{"compound": "NbMo2Pt2Ga6", "space_group": "Cm", "method": "PET-OMat-S (machine-learned potential)", "remark": "without LO-TO splitting", "highest phonon wavenumber at q = 0 (without LO–TO splitting) [cm-1]": 253}
{"compound": "Sn3InN", "space_group": "Pm-3m", "method": "PET-OMAD-S (machine-learned potential)", "remark": "without LO-TO splitting", "highest phonon wavenumber at q = 0 (without LO–TO splitting) [cm-1]": 109}
{"compound": "GaAl3P3Sb", "space_group": "R3m", "method": "HISS+SOC", "remark": "without LO-TO splitting", "highest phonon wavenumber at q = 0 (without LO–TO splitting) [cm-1]": 429}
{"compound": "Sc2Sn3N4", "space_group": "P-3m1", "method": "SevenNet-0 (machine-learned potential)", "remark": "without LO-TO splitting", "highest phonon wavenumber at q = 0 (without LO–TO splitting) [cm-1]": 546}
{"compound": "Sc2Ti2CrAl3", "space_group": "I-4m2", "method": "PET-OMat-S (machine-learned potential)", "remark": "without LO-TO splitting", "highest phonon wavenumber at q = 0 (without LO–TO splitting) [cm-1]": 356}
{"compound": "Ru8Co", "space_group": "I4/mmm", "method": "PET-OMat-S (machine-learned potential)", "remark": "without LO-TO splitting", "highest phonon wavenumber at q = 0 (without LO–TO splitting) [cm-1]": 241}
{"compound": "Ta5Fe", "space_group": "P4/mmm", "method": "EAM (force field)", "remark": "without LO-TO splitting", "highest phonon wavenumber at q = 0 (without LO–TO splitting) [cm-1]": 198}
{"compound": "W3SeS", "space_group": "Cmcm", "method": "GFN1-xTB (tight binding)", "remark": "without LO-TO splitting", "highest phonon wavenumber at q = 0 (without LO–TO splitting) [cm-1]": 362}
{"compound": "Hg2Cd5S4Se3", "space_group": "R3m", "method": "PET-OMAD-S (machine-learned potential)", "remark": "without LO-TO splitting", "highest phonon wavenumber at q = 0 (without LO–TO splitting) [cm-1]": 282}
{"compound": "Hf2MnAu9", "space_group": "P4/mmm", "method": "r2SCAN", "remark": "without LO-TO splitting", "highest phonon wavenumber at q = 0 (without LO–TO splitting) [cm-1]": 146}
{"compound": "IrFeBi2O8", "space_group": "Cmmm", "method": "SevenNet-l3i5 (machine-learned potential)", "remark": "without LO-TO splitting", "highest phonon wavenumber at q = 0 (without LO–TO splitting) [cm-1]": 588}
{"compound": "LiBaPb3B3N6", "space_group": "R-3m", "method": "PET-MAD-S 1.6 (machine-learned potential)", "remark": "without LO-TO splitting", "highest phonon wavenumber at q = 0 (without LO–TO splitting) [cm-1]": 1618}
{"compound": "V4Ni3", "space_group": "P6/mmm", "method": "MACE-MPA-0 (machine-learned potential)", "remark": "without LO-TO splitting", "highest phonon wavenumber at q = 0 (without LO–TO splitting) [cm-1]": 346}
{"compound": "Hg3Cd5S7Se", "space_group": "P3m1", "method": "PET-MAD-S 1.6 (machine-learned potential)", "remark": "without LO-TO splitting", "highest phonon wavenumber at q = 0 (without LO–TO splitting) [cm-1]": 290}
{"compound": "MgCdY6Zn4", "space_group": "P4/mmm", "method": "PBEsol", "remark": "without LO-TO splitting", "highest phonon wavenumber at q = 0 (without LO–TO splitting) [cm-1]": 217}
{"compound": "CaYLi2Ga2", "space_group": "P-3m1", "method": "PBEsol", "remark": "without LO-TO splitting", "highest phonon wavenumber at q = 0 (without LO–TO splitting) [cm-1]": 379}
{"compound": "BaLa5Se8", "space_group": "I-4", "method": "SevenNet-0 (machine-learned potential)", "remark": "without LO-TO splitting", "highest phonon wavenumber at q = 0 (without LO–TO splitting) [cm-1]": 154}
{"compound": "W2MoSi2", "space_group": "P4/mbm", "method": "PBEsol", "remark": "without LO-TO splitting", "highest phonon wavenumber at q = 0 (without LO–TO splitting) [cm-1]": 491}
{"compound": "HfSnSe4", "space_group": "P-3m1", "system": "+2% (0001) biaxial strain", "method": "r2SCAN+D3(BJ)", "remark": "without LO-TO splitting", "highest phonon wavenumber at q = 0 (without LO–TO splitting) [cm-1]": 254}
{"compound": "In3AlP2Sb2", "space_group": "P-4m2", "method": "MACE-MPA-0 (machine-learned potential)", "remark": "without LO-TO splitting", "highest phonon wavenumber at q = 0 (without LO–TO splitting) [cm-1]": 343}
{"compound": "C4H6N4O4", "space_group": "R-3", "system": "under an applied pressure of 4 GPa", "method": "MACE-MPA-0+D3(BJ) (machine-learned potential)", "remark": "without LO-TO splitting", "highest phonon wavenumber at q = 0 (without LO–TO splitting) [cm-1]": 3401}
{"compound": "Cd4Sn2STe5", "space_group": "P3m1", "method": "r2SCAN", "remark": "without LO-TO splitting", "highest phonon wavenumber at q = 0 (without LO–TO splitting) [cm-1]": 184}
{"compound": "MgPbSSe", "space_group": "R3m", "system": "under uniaxial strain of +1.2% in the [0001] direction", "method": "PBEsol", "remark": "without LO-TO splitting", "highest phonon wavenumber at q = 0 (without LO–TO splitting) [cm-1]": 231}
{"compound": "Nb2Ru3IrCo2", "space_group": "Pmm2", "method": "SevenNet-0 (machine-learned potential)", "remark": "without LO-TO splitting", "highest phonon wavenumber at q = 0 (without LO–TO splitting) [cm-1]": 189}
{"compound": "Ca3MgW4O16", "space_group": "C2", "method": "MACE-MPA-0 (machine-learned potential)", "remark": "without LO-TO splitting", "highest phonon wavenumber at q = 0 (without LO–TO splitting) [cm-1]": 843}
{"compound": "Hf2GeSiO8", "space_group": "I-4", "method": "SevenNet-0 (machine-learned potential)", "remark": "without LO-TO splitting", "highest phonon wavenumber at q = 0 (without LO–TO splitting) [cm-1]": 804}
{"compound": "C5H5N3O", "space_group": "P-1", "method": "HSE06+D3(BJ)", "remark": "without LO-TO splitting", "highest phonon wavenumber at q = 0 (without LO–TO splitting) [cm-1]": 3638}
{"compound": "tetragonal CHN", "space_group": "I4mm", "system": "at 1 GPa", "method": "r2SCAN+D3(BJ)", "remark": "without LO-TO splitting", "highest phonon wavenumber at q = 0 (without LO–TO splitting) [cm-1]": 3196}
{"compound": "Ti2MoN3", "space_group": "Immm", "method": "PET-OMat-S (machine-learned potential)", "remark": "without LO-TO splitting", "highest phonon wavenumber at q = 0 (without LO–TO splitting) [cm-1]": 536}
{"compound": "SrCaCuP2", "space_group": "Cmc2_1", "method": "PET-MAD-S 1.6 (machine-learned potential)", "remark": "without LO-TO splitting", "highest phonon wavenumber at q = 0 (without LO–TO splitting) [cm-1]": 299}
{"compound": "Pb2ScO3F", "space_group": "P4/nmm", "method": "PBEsol", "remark": "without LO-TO splitting", "highest phonon wavenumber at q = 0 (without LO–TO splitting) [cm-1]": 565}
{"compound": "CsAg3F6", "space_group": "Cmmm", "method": "SevenNet-l3i5 (machine-learned potential)", "remark": "without LO-TO splitting", "highest phonon wavenumber at q = 0 (without LO–TO splitting) [cm-1]": 383}